Calculated properties

compound & symmetry & case & functional & remark & result \\
\hline
Ga$_{3}$Al$_{4}$P$_{6}$As & R3m & neutral Ga vacancy defect (next to 3 As and 1 P), supercell of 56 atoms & HSEsol & doubtful: the moment doesn't fit the electron count, so bands are partly filled on this k-mesh & computed widest DOS gap near the Fermi level E$_{F}$ 0.628 eV; computed ε(lowest unoccupied) − ε(highest occupied) 0.000 eV; net spin magnetisation per cell 1.5 μB; maximum local spin moment 0.401 μB \\
BaSrLa$_{2}$Cu$_{2}$S$_{6}$ & Amm2 & - & TPSSh & - & computed bandgap energy 2.05 eV \\